{"formula": "bixbyite In2O3", "sg": "Ia-3", "case": "C on O's site next to N on O's site, charge +3, C1 symmetry", "xc": "PBEsol at r²SCAN's lattice", "d(C–N) at the defect [angstrom]": 1.300}
{"formula": "4H-silicon carbide", "case": "Au-for-C substitution, 4H, hexagonal carbon site, +1 charge state, electron-phonon scattering neglected, isotropic average", "xc": "PBEsol (partly with r²SCAN force constants) + T-matrix and Boltzmann transport", "remark": "the same calculation in r2SCAN missed its lab check on dopants that give free carriers; the defect's scattering is probably a little low; rough, as it's largely extrapolated to long waves; from a small supercell, whose images affect the defect strongly", "lattice thermal conductivity (LTC) with 1 × 10^21 defects/cm^3 at T = 300 K [W/m-K]": 17.6}
{"formula": "hydrogenated amorphous silicon nitride (a-SiN:H, 20 at.% H, Si₄₄N₆₂H₂₆ supercell)", "case": "reaction Si-H + HBr → Si-Br + H2 of one molecule with one Si-H bond, local geometry of one 1.48 Å bond selected for an energetically low transition state: target Si 1.48 Å from its H and 1.72, 1.73 and 1.75 Å from its three N, outgoing H linked to 1 Si", "xc": "r²SCAN+rVV10", "remark": "the glass is a bond-switching model", "theoretical Eg(Γ) before the molecule arrives [eV]": 3.54, "theoretical Γ-point electronic gap of the cell in the initial state (molecule in place, not yet reacted) [eV]": 3.52, "theoretical Γ-point band gap of the cell at the transition state [eV]": 2.70, "theoretical zone-centre energy gap of the cell at the product geometry [eV]": 3.56}
{"formula": "gaseous triethylantimony (SbEt3)", "case": "C atom (bonded to 3 H and C; one of 3 alike), isolated gas-phase molecule", "xc": "r²SCAN ΔSCF on r²SCAN+rVV10 geometries", "remark": "its lab check passed, but lacked some of these elements", "EB(C 1s) (E_vac = 0, calibrated to one experimental line) [eV]": 290.40, "ΔBE(C 1s) vs. gas-phase CH₄ (reference C bonded to 4 H) [eV]": -0.44, "C 1s XPS shift due to initial-state effects, relative to C with 4 bonded H neighbors in CH₄ vapor [eV]": 0.37, "final-state effect on the C 1s core-electron binding energy shift from C bonded to 4 H in gaseous CH₄ [eV]": -0.81}
{"formula": "gas-phase abstraction Ir(EtCp)(cod) + CH3 → Ir(cyclo[C(CH2CH2)CHCHCHCH])(cod) + CH4", "case": "cod: 1,5-cyclooctadiene", "xc": "transition-state theory with Eckart tunneling on PBE0-D3(BJ)//ωB97X-D3(BJ)", "remark": "not checked against measurements", "log10 rate constant (cm3 molecule-1 s-1, 100 °C, high-P limit)": -18.4, "log10 rate constant (cm3 molecule-1 s-1, 200 °C, high-P limit)": -17.5, "log10 rate constant (cm3 molecule-1 s-1, 300 °C, high-P limit)": -16.9, "log10 rate constant (cm3 molecule-1 s-1, 400 °C, high-P limit)": -16.3}
{"formula": "rutile tin dioxide", "sg": "P4₂/mnm", "case": "oxygen–tin divacancy, charge -2, atom: O with 2 Sn at 1.92 to 1.94 Å, 2.2 Å from the defect", "xc": "r²SCAN ΔSCF", "remark": "such values missed their lab check", "O 1s binding energy shift with respect to the pristine bulk [eV]": -2.40, "initial-state term of ΔEB(O 1s) (defective minus perfect crystal) [eV]": -2.46, "screening contribution to the O 1s binding-energy shift with respect to the pristine crystal [eV]": 0.06}
{"formula": "hydrogen transfer from adsorbed CH₂CCH₂ to the N-terminated ε-TaN(10-11) surface to form adsorbed CH₂CCH", "xc": "r²SCAN+rVV10//rev-vdW-DF2", "remark": "not checked against measurements", "ΔE_rxn (species adsorbed separately) [eV]": -0.81}
{"formula": "trigonal Ta₂C (tantalum hemicarbide)", "sg": "P-3m1", "case": "one H atom captured by the C monovacancy, H coordinated by 6 Ta, vacancy formation energy included, H referenced to H₂ gas and removed C to elemental C", "xc": "r²SCAN+rVV10 on rescaled r²SCAN geometries", "remark": "not checked against measurements", "heat of solution without zero-point correction [eV]": 2.91, "ΔE_sol (with r2SCAN ZPE correction) [eV]": 2.89}
{"formula": "GaMe3 adsorbed on bare Cu2O(111)", "case": "coverage 0.81 per nm², reacted: split into GaC2H6 (on O) and CH3O (with O from the surface, unbound), 1 Ga-C bond opened", "xc": "r²SCAN+rVV10", "remark": "not checked against measurements; other products may be lower", "ΔE_ads, reactive, from the gas phase (exothermic < 0) [eV]": -2.36}
{"formula": "InGaZnO₄ (amorphous, low density, 4.75 g/cm³)", "case": "Ga atom (with a share of the trapped electrons; neighbours O at 1.77, 1.89, 1.90 and 1.92 Å; nearest metal Ga at 2.70 Å; 2.16 Å from the defect) at an O vacancy (charge 0; the missing O was bonded to 1 In, 2 Ga and 1 Zn; nearest metals Ga at 1.6 Å, In at 2.1 Å, Ga at 2.2 Å, Zn at 2.5 Å and Ga at 2.9 Å)", "xc": "HSE06 on r²SCAN geometries", "remark": "such values missed their lab check; a learned potential made the glass", "⁷¹Ga quadrupole coupling C_Q (eQV_zz/h) [MHz]": -25.9, "ηQ": 0.71}
{"formula": "bare Si(100), with buckled dimers (p(2×2))", "case": "C atom (bonded to H, O and 2 C) of intact adsorbed AlMe2(OiPr), coverage 0.85 per nm²", "xc": "r²SCAN ΔSCF on r²SCAN+rVV10 geometries", "remark": "not checked against measurements; at best metastable, as a reacted form is lower; less sure, as electrons probably drifted into a level that the hole pulls down", "carbon 1s core-electron binding energy shift (ΔCEBE) relative to C bonded to H, O and 2 C in gaseous (CH3)2AlOCH(CH3)2 [eV]": -0.07, "final-state (screening) part of the C 1s shift (relative to C bonded to H, O and 2 C in gaseous AlMe2(OiPr)) [eV]": -1.69}
{"formula": "Pca2_1 ZrO₂ (010) slab in vacuum (6 cation layers)", "case": "polar c axis, coverage of 2 NH₃ per 27 Å² on each face", "xc": "HSE06 on r²SCAN+rVV10 geometries", "remark": "not checked against measurements; sensitive to the arrangement of H; the k-mesh can miss a band edge", "χ (bulk CBM, two-surface average) [eV]": 0.53}
{"formula": "SiCl₂N(CH₃)₂* → SiClN(CH₃)₂* + Cl* on Ni/Si-terminated NiSi(111)", "xc": "rev-vdW-DF2", "remark": "this method missed its lab check", "transition-state energy relative to the adsorbed reactant [eV]": 0.84}
{"formula": "antimony ad-atom on a single freestanding sheet of 2H-phase WSe₂", "xc": "rev-vdW-DF2", "thermodynamically stable charge state with the Fermi level at mid-gap [e]": 0.00}
{"formula": "amorphous InGaZnO_x (In/Ga/Zn molar ratio 2/1/1)", "case": "O atom (bonded to 3 In and 1 Zn; 2.94 Å from the defect) at an O vacancy holding one H (charge -1; as H on metal; the missing O was bonded to 1 In, 1 Ga and 2 Zn; nearest metals In at 1.8 Å, Zn at 2.0 Å, Zn at 2.3 Å, Ga at 2.7 Å and Ga at 3.5 Å)", "xc": "r²SCAN", "remark": "not checked against measurements; a learned potential made the glass; it may ionize in a larger cell; metals trap two of the electrons, and in HSE06 such forms are almost never as stable as charge +1; without the cell's charged background, about 0.2 eV higher per unit of positive charge; with the core hole its sign may differ", "initial-state O 1s core-level shift (CLS) from the mean O binding energy in the defect-free film [eV]": -0.17, "initial-state chemical shift of the O 1s XPS binding energy from the same atom's defect-free value [eV]": -0.25}
{"formula": "a fault with a vector of about [0.43 -0.36 0.5], which began as the Al-rich antiphase boundary on (2 1 0) with displacement vector 1/2[1 -1 1] in CsCl-type IrAl", "xc": "RPBE", "remark": "not checked against measurements; it slid to another displacement vector as it relaxed", "antiphase boundary (APB) energy in equilibrium with elemental Al [J/m^2]": 0.581}
{"formula": "NH₂/NH-terminated β-Si₃N₄(0001) (6.0 NH₂/nm², 6.0 NH/nm²)", "case": "etch step (*N)2TiF2 + HF(g) → (*N)TiF3 + *NH (HF breaking the Ti-N back bond; once the site has reacted with 1 HF; Ti in place of the reacting Si atom; the site also has a dative bond to *NH2), simulation cell of 1.50 nm²", "xc": "rev-vdW-DF2//r²SCAN+rVV10", "remark": "not checked against measurements; other bonds change too", "E(product) − E(separated reactants) at the best site found [eV]": -1.52}
{"formula": "Cl-loss channel forming RhBr₂⁻ in DEA to gaseous RhClBr₂", "xc": "B2GP-PLYP-D3(BJ)//ωB97X-D3(BJ)", "remark": "not checked against measurements; a ground state's spin is unsure", "minimum energy thermochemically required for the reaction at 0 K [eV]": -1.09}
{"formula": "amorphous oxide of In and Zn in the atomic ratio 1:3", "case": "O atom (bonded to 4 Zn; 3.81 Å from the defect) at an O vacancy holding one H (charge +1; as H on metal; the missing O was bonded to 1 In and 3 Zn; nearest metals Zn at 1.9 Å, In at 2.1 Å, Zn at 2.3 Å, Zn at 2.8 Å and Zn at 3.2 Å)", "xc": "r²SCAN", "remark": "not checked against measurements; a learned potential made the glass; without the cell's charged background, about 0.2 eV higher per unit of positive charge; with the core hole its sign may differ", "initial-state O 1s core-level shift (CLS) from the mean O binding energy in the defect-free film [eV]": -0.03, "initial-state chemical shift of the O 1s XPS binding energy from the same atom's defect-free value [eV]": -0.03}
{"formula": "GaAs (F-43m) with S on 3.12% of the As sites (6.9×10²⁰ cm⁻³)", "case": "periodic array of neutral dopants, at the undoped r2SCAN lattice, no spin-orbit coupling", "xc": "r²SCAN", "remark": "not checked against measurements", "Fermi level position above the conduction band edge of the undoped host in the rigid-band approximation (RBA) at the same electron count [eV]": 0.747, "g(EF) of the undoped host in the rigid-band model at equal electron concentration [per eV per cm³]": 3.3e+21}
{"formula": "bare Ru(0001)", "case": "reaction HfCp(OMe)3 → C8H13HfO3* + H* (by C-H scission; HfCp(OMe)3 = (cyclopentadienyl)trimethoxohafnium) at a full inhibitor layer of (dimethylamino)trimethylsilane (bound by SiMe3(NMe2) → SiC5H14N* + ½ H2; 1.9 per nm²), less one molecule per cell,, 1.57 nm² cell", "xc": "r²SCAN+rVV10", "remark": "not checked against measurements; an unconfirmed saddle", "transition-state energy referenced to the reactants at infinite separation [eV]": -1.94, "energy barrier with respect to the adsorbed state [eV]": 0.50, "transition-state energy difference between the inhibited and uninhibited surfaces (inhibited − uninhibited, each at its best site) [eV]": 0.54}
{"formula": "Mo(110), with half a layer of O in threefold hollows (2×1)", "case": "N atom (in C3H3N2; bonded to H and 2 C) of reacted imidazole (split into C3H3N2 (on Mo) and H (on Mo)), coverage 0.89 per nm²", "xc": "r²SCAN on r²SCAN+rVV10 geometries", "remark": "other products may be lower", "ground-state QTAIM charge of N [e]": -1.36, "Bader atomic charge q(N) in the core-hole final state, hole charge counted [e]": -1.28, "Bader electrons gained by the adsorbate upon core-hole creation (overestimates the charge transfer)": 0.64}
{"formula": "cubic Ge (germanium)", "sg": "Fd-3m", "case": "substitutional Sb on the Ge site at a perfect screw dislocation, Burgers vector 1/2⟨110⟩, line along ⟨110⟩, core structure: glide set, reconstructed with a double period, one defect per 16.1 Å of line", "xc": "dielectric-dependent r²SCAN hybrid on r²SCAN geometries", "remark": "the same calculation in r2SCAN missed its lab check in Si; an electronic state is unsure", "dislocation binding energy of the defect with charge +1, positive if attractive [eV]": 0.24}
{"formula": "product complex of the gas-phase reaction Hf(N(CH3)2)3Cp + HOSiH2OSiH2OH → Hf(OSiH2OSiH2OH)(N(CH3)2)3 + CpH", "case": "singlet; second reactant: a molecular model of a pair of neighbouring silanols; surface modeled: silica", "xc": "PBE0-D3(BJ)//ωB97X-D3(BJ)", "remark": "not checked against measurements", "relative enthalpy at 298 K (vs. separated reactants) [kJ/mol]": -75.3}